Calculated properties

optB88-vdW on rev-vdW-DF2 geometries run on (111) face of bare copper, ordered monolayer of the thiol C6H5F9S (R-SH → RS* + ½ H2, R = 1H,1H,2H,2H-perfluorohexyl), 2.6 molecules per nm², 1 per cell (remark: not checked against measurements; noisy by about 0.05 eV) finished: substrate work function before coating = 5.09 eV